At the r2SCAN+U level, Fe2V4O13 [P21/c] shows an elastic constant C44 of 21.0 GPa, an elastic constant C55 of 25.3 GPa, an elastic constant C66 of 41.7 GPa, an elastic constant C15 of 12.0 GPa, an elastic constant C25 of 6.6 GPa and an elastic constant C35 of 14.6 GPa. At the r2SCAN meta-GGA level, Mg2MnPd9 [P4/mmm] shows an elastic constant C11 of 178 GPa, an elastic constant C12 of 133 GPa, an elastic constant C13 of 133 GPa, an elastic constant C33 of 178 GPa, an elastic constant C44 of 71.3 GPa and an elastic constant C66 of 71.3 GPa. At the r2SCAN+rVV10 level, C7H7BrN2O [P-1] shows an elastic constant C24 of 1.4 GPa, an elastic constant C25 of 2.2 GPa, an elastic constant C26 of -1.3 GPa, an elastic constant C34 of -0.8 GPa, an elastic constant C35 of 4.4 GPa and an elastic constant C36 of -0.1 GPa. According to r2SCAN+rVV10, Rb2USe3S [Immm] has an elastic constant C44 of 4.0 GPa, an elastic constant C55 of 2.7 GPa and an elastic constant C66 of 14.2 GPa. At the r2SCAN meta-GGA level, La3Zn2Ga9 [Immm] shows an elastic constant C44 of 50.7 GPa, an elastic constant C55 of 51.8 GPa and an elastic constant C66 of 56.2 GPa. According to r2SCAN meta-GGA, Na2WO2F4 [Pbcn] has an elastic constant C44 of 19.4 GPa, an elastic constant C55 of 22.1 GPa and an elastic constant C66 of 20.8 GPa. According to r2SCAN+rVV10, Ba5SiO4Br6 [C2/c] has an elastic constant C44 of 22.2 GPa, an elastic constant C55 of 17.9 GPa, an elastic constant C66 of 16.5 GPa, an elastic constant C15 of -0.4 GPa, an elastic constant C25 of -7.0 GPa and an elastic constant C35 of -0.8 GPa. According to r2SCAN meta-GGA, Pt4AgZn5 [P4/mmm] has an elastic constant C11 of 282 GPa, an elastic constant C12 of 91.6 GPa, an elastic constant C13 of 139 GPa, an elastic constant C33 of 190 GPa, an elastic constant C44 of 70.7 GPa and an elastic constant C66 of 54.4 GPa. According to r2SCAN+rVV10, La3SnO [Cmmm] has an elastic constant C44 of 30.4 GPa, an elastic constant C55 of 33.1 GPa and an elastic constant C66 of 25.2 GPa. According to r2SCAN meta-GGA, ZrNi4Sn [F-43m] has an elastic constant C11 of 253 GPa, an elastic constant C12 of 144 GPa and an elastic constant C44 of 84.0 GPa. According to r2SCAN+U, alpha-Ni2P2O7 [P2_1/c] has an elastic constant C46 of -24.0 GPa. At the r2SCAN+rVV10 level, C15H8ClFO2 [P-1] shows an elastic constant C24 of 1.5 GPa, an elastic constant C25 of 0.1 GPa, an elastic constant C26 of 1.1 GPa, an elastic constant C34 of -5.9 GPa, an elastic constant C35 of -1.1 GPa and an elastic constant C36 of -1.4 GPa.